Computed values

Sr/Ti co-doped zinc-blende GaN (25% Sr and 25% Ti, as fractions of cation sites), fully relaxed, single Ga24Sr12Ti12N48 SQS; r2SCAN+rVV10; mean Bader charge of Ga 1.58 e; mean Bader charge of Ti 1.99 e; mean Bader charge of Sr 1.44 e; mean Bader charge of N -1.65 e
neutral Ge–Si bond hydrolysis in Ge(SiH3)(OH)2–SiH3 (SiGe cluster model) in water, no additional explicit H2O molecules, 1 mol/L etchant, direct route without an adduct; ωB97M-V/SMD//B3LYP-D4 (remark: this method missed its lab check; ωB97M-V's barriers for Ge and SiGe are far above those from measured etch rates); Gibbs energy barrier at 25 °C (largest rise from the reactants or any minimum reached first) 180.3 kJ/mol; log10 of the Eyring rate per bond in s⁻¹ (25 °C, in pure water) -18.8
amorphous phase of In-Ga-Zn-O with 3:2:1 cation stoichiometry, O atom (bonded to 3 In; 3.67 Å from the defect) at an O vacancy (charge +2; the missing O was bonded to 4 In; nearest metals In at 2.4 Å, In at 2.4 Å, In at 2.6 Å, In at 2.7 Å and Ga at 3.3 Å); r2SCAN (remark: not checked against measurements; a learned potential made the glass; includes a lasting rearrangement of the glass; without the cell's charged background, about 0.2 eV higher per unit of positive charge; with the core hole its sign may differ); initial-state O 1s binding-energy shift (relative to its element's mean in the defect-free film) 0.08 eV; initial-state O 1s binding-energy shift (relative to the same atom without the defect) 0.14 eV
monoclinic Ga2O3, H_i–Zn_Ga pair, charge +1, spin 1/2, on the Ga site with 4 O at a mean 1.84 Å, about C1 symmetry, nucleus: O with 2 Ga at 1.91 to 2.04 Å and 1 Zn at 2.01 Å, with the most spin; r2SCAN on HSE06 geometries (remark: in a test radical the isotropic part was over 25% off the all-electron value); isotropic ¹⁷O hyperfine coupling a -95.6 MHz; axial ¹⁷O hyperfine coupling b (A∥ = a + 2b) -99.6 MHz
surface reaction SiH2Cl2_ad → SiHCl2_ad + H_ad on Si-terminated NbSi2(10-12) in the presence of 9.1 coadsorbed Cl per nm², slab cell with a surface area of 1.53 nm²; optB88-vdW//rev-vdW-DF2 (remark: the same calculation in rev-vdW-DF2 missed its lab check on clean surfaces' barriers; the surface itself rearranges; the layer rearranges into a lower form than its reference; an adsorbed state may be short-lived; it may split as it lands; the layer has a lower arrangement that the search missed; counts from the reactant's rearranged layer; the top may be too high, as its layer is in a higher form than the reactant's; the search may have missed a lower arrangement of the layer; may include a further rebuilding of the surface; the barrier may be far too high, as the top wasn't joined to the reactant; no saddle, as the path falls straight to the products); energy of the proposed path's top above the adsorbed reactant 1.52 eV
reaction Rh(EtCp)(cod)* → Rh(cyclo[C(CHCH3)CHCHCHCH])(cod)* + H* on Rh(211), cod: 1,5-cyclooctadiene; harmonic transition-state theory on r2SCAN+rVV10//rev-vdW-DF2 (remark: the same calculation in rev-vdW-DF2 missed its lab check on barriers; an adsorbate's ring lies on the surface, and has nearly left its metal; the slab's lower magnetic state isn't used); log10 of the forward rate constant in s⁻¹ (200 °C) 9.0; log10 of the forward rate constant in s⁻¹ (300 °C) 9.6; log10 of the forward rate constant in s⁻¹ (400 °C) 10.1
GaAs, N_As–Ga_As pair, spin-1/2 center with charge +1 and roughly C1 symmetry; DD-PBE0 on HSE06 geometries; net spin on all the As atoms 0.41 electrons; net spin on all the Ga atoms 0.59 electrons; net spin on all the N atoms 0.00 electrons
an O vacancy with added F near the interface of amorphous ZrO2 on amorphous SiO2, 0.3 Å into the amorphous ZrO2 from interface 1; TASK (remark: one site in one model; the glass itself may hold the carrier; the same calculation in HSE06 missed its lab check); transition level above valence band of amorphous ZrO2 (+1/0) 4.41 eV; transition level above valence band of amorphous ZrO2 (0/-1) 4.41 eV
crystalline GaAs (F-43m) containing 6.25 Ca_Ga impurities per hundred Ga sites (1.4×10²¹ cm⁻³), periodic neutral impurities, r2SCAN lattice of the undoped host, spin-orbit coupling neglected; LAK on r2SCAN geometries (remark: not checked against measurements); Fermi level below the valence band edge (undoped host with as many holes in rigid bands) 0.342 eV; density of states at the Fermi level (undoped host with as many holes in rigid bands) 6.5e+21 per eV per cm³
bare Cu2O(111), O atom (bonded to C, and to Cu of the surface) of intact adsorbed acetic acid, coverage 0.81 per nm²; HSE06 ΔSCF on r2SCAN+rVV10 geometries (remark: its lab check passed, but had no case like this; another termination may be more stable; the surface is metastable, as it has a lower form; includes a rearrangement of the slab); core-level O 1s binding energy (from the vacuum level of the adsorbate-free surface, calibrated to one measured line) 538.05 eV; core-level O 1s binding-energy shift (relative to the substrate's own line) 2.38 eV
hexagonal BN, point defect N_B, at the measured lattice, charge -1, spin 1/2, about Cs symmetry, nucleus: B with 3 N at 1.44 to 1.46 Å, 4.45 Å from the atom with the most spin, mean of 2 alike; r2SCAN on HSE06 geometries (remark: a lower, rearranged state exists); quadrupole coupling eQVzz/h of ¹¹B 3.67 MHz; net spin on the atom (in its Voronoi cell) 0.002 electrons
amorphous In-Zn oxide (In:Zn = 1:1), O atom (bonded to 4 In; 3.55 Å from the defect) at an O vacancy (charge 0; the missing O was bonded to 2 In and 2 Zn; nearest metals In at 1.7 Å, In at 2.0 Å, Zn at 2.1 Å, Zn at 2.5 Å and In at 3.6 Å); r2SCAN (remark: not checked against measurements; a learned potential made the glass; with the core hole its sign may differ); initial-state O 1s binding-energy shift (relative to its element's mean in the defect-free film) 0.12 eV; initial-state O 1s binding-energy shift (relative to the same atom without the defect) -0.39 eV
reaction Hf(NH3)Cp2Cl2* → Hf(HCl)(NH2)Cp2Cl* on Hf/N-terminated HfN(100); r2SCAN+rVV10//rev-vdW-DF2 (remark: the same calculation in rev-vdW-DF2 missed its lab check; the barrier may be far too high, as the path may not begin at the reactant's lowest pose; only an estimate, as no saddle converged); activation barrier from the adsorbed reactant 2.18 eV
the aqueous cleavage of the Si-Si bond of SiF3-SiH2OH (a cluster model of silicon) by HF2⁻, 3 further explicit waters, etchant at 1 mol/L, associative path; ωB97M-V/C-PCM//B3LYP-D4 (remark: this method missed its lab check); Gibbs energy of the third intermediate relative to the separated reactants (with the bond broken and a new group on the center, 25 °C) 16.6 kJ/mol; Gibbs energy of the fourth transition state relative to the separated reactants (Si-O forms, 25 °C) 24.6 kJ/mol; Gibbs energy of the fourth intermediate relative to the separated reactants (with the bond broken and a new group on the center, 25 °C) 2.0 kJ/mol; Gibbs energy of the fifth transition state relative to the separated reactants (3 H transfers, 25 °C) 18.1 kJ/mol; Gibbs energy of the product complex relative to the separated reactants (25 °C) -175.9 kJ/mol
hydroxylated α-cristobalite SiO2(101) (single silanols, 4.9 OH/nm²), reaction Zn-O-H* + ZrCl4 → Zn-O-ZrCl3* + HCl (next cycle's ligand exchange; following O-H* + ZnMe2 → O-ZnMe* + CH4 and then O-ZnMe* + H2O → O-Zn(OH)* + CH4; the grafted Zn is bonded to one O and one OH of the surface), A_cell = 1.63 nm²; HSE06-D3(BJ)//r2SCAN+rVV10; lowest unoccupied level of the slab (after the step, with any gaseous product gone, relative to vacuum) -2.63 eV
hydroxylated α-Al2O3(0001) surface with 5.1 terminal and 5.1 bridging OH groups per nm², C atom (in C3H9Si; bonded to 3 H and Si; one of 3 alike) of the adsorbed product of the step O-H* + SiMe3(NMe2) → O-SiMe3* + HNMe2, at a coverage of 0.73/nm²; HSE06 ΔSCF on r2SCAN+rVV10 geometries (remark: its lab check passed, but had no case like this; the product may have lower forms); core-level C 1s binding energy (from the vacuum level of the adsorbate-free surface, calibrated to one measured line) 289.31 eV
SiHI3* → SiI3* + H* on Si-terminated HfSi(210) (b < c < a); harmonic transition-state theory on optB88-vdW//rev-vdW-DF2 (remark: the same calculation in rev-vdW-DF2 missed its lab check on barriers; an adsorbate has partly split; it probably has a faster way to split; only an estimate, as no saddle converged; further bonds break past the saddle); log10 of the forward rate constant in s⁻¹ (200 °C) 3.2; log10 of the forward rate constant in s⁻¹ (300 °C) 4.9; log10 of the forward rate constant in s⁻¹ (400 °C) 6.1; log10 of the backward rate constant in s⁻¹ (300 °C, per site at unit coverages) 0.3
PtAl2 in Fm-3m, vacancy-mediated indium diffusion, at an Al lattice site with a paired Al vacancy, rich limits bounded by the pure elements or by spontaneously forming vacancies, no competing compounds included; PBEsol on r2SCAN geometries (remark: the same calculation in r2SCAN missed its lab check; diffusion in real samples may be far faster); activation energy of diffusion with equilibrium vacancies (Pt-rich) 1.96 eV; activation energy of diffusion with equilibrium vacancies (Al-rich) 3.25 eV
diamond(100)-(2×1), with one H on each dimer atom, after replacing 1.0 H per nm² by F, 1.01 nm² cell; r2SCAN+rVV10 (remark: from a provisional projection); mean F-C ICOHP (added F bonded to 1 C) -11.18 eV; mean F-C bond order ICOBI (added F bonded to 1 C) 0.84
near-interfacial nitrogen vacancy in the Si3N4/GaN(1-100) system, d = 3.4 Å from interface 2 into GaN, NN: 4 Ga; HSE06 (remark: one site in one model; this method missed its lab check); isotropic Ga-69 hyperfine coupling of the atom with the most spin (charge state 0) 1197.0 MHz
InGaZnO4 quenched into the amorphous state at 3 K ps⁻¹, O atom (of a hydroxyl; neighbours Zn at 2.01 Å (which has 4 O), In at 2.28 Å (6 O), In at 2.30 Å (5 O); H at 0.987 Å; 0.99 Å from the defect) at interstitial H (charge +1; as a hydroxyl; nearest metals Zn at 2.4 Å, In at 2.6 Å, In at 2.7 Å, Zn at 2.9 Å and Zn at 3.0 Å), broadened by 1 eV, energy scale aligned to the experimental peak of ZnO; LAK with a full core hole on r2SCAN geometries (remark: not checked against measurements; a learned potential made the glass); peak cross-section of the O K-edge absorption (1st of 3 peaks) 1.08 Mb; peak cross-section of the O K-edge absorption (2nd of 3 peaks) 1.14 Mb; peak cross-section of the O K-edge absorption (3rd of 3 peaks) 0.38 Mb
Ti-doped ZnO (P63mc, 6.25% of Zn sites substituted, 2.6×10²¹ cm⁻³), periodic array of neutral dopants, at the undoped r2SCAN lattice, site symmetry m; r2SCAN (remark: the same calculation in HSE06 missed its lab check; another form is close in energy, and other methods may prefer it); change from spin-orbit coupling in the optical effective mass (undoped host with as many electrons in rigid bands) 0.0 %
SiH3OCH(CH3)2(ads) on the mixed Si–Ti termination of C54-TiSi2(131) (unit cell edges a < b < c); optB88-vdW//rev-vdW-DF2 (remark: the same calculation in rev-vdW-DF2 missed its lab check on binding energies; some starts fell apart, so it may be short-lived); harmonic free energy of adsorption at 10 Pa (200 °C) -0.51 eV; harmonic free energy of adsorption at 10 Pa (300 °C) -0.23 eV; harmonic free energy of adsorption at 10 Pa (400 °C) 0.05 eV
thermal ALD of RhSi on Si-terminated MnP-type RhSi(011) (axes b < a < c) from Rh(acac)(CO)2, then SiH2I2, doses: 10 Pa for 2 s then 100 Pa for 10 s, with 5 s purges, acac: acetylacetonate; a mean-field microkinetic model on r2SCAN+rVV10//rev-vdW-DF2 (worse than guessing on published processes) (remark: this model missed its lab check; growth from the precursor alone may be false; the precursor already loosens a ligand as it lands; the model has no sink for the precursor's carbon, so any that stays limits growth; some by-products' volatility is assumed; no growth of RhSi; that may be false, as this functional puts deposition too far uphill); net Rh growth per cycle (100 °C) 0.00 atoms/nm²; net Si growth per cycle (100 °C) 0.00 atoms/nm²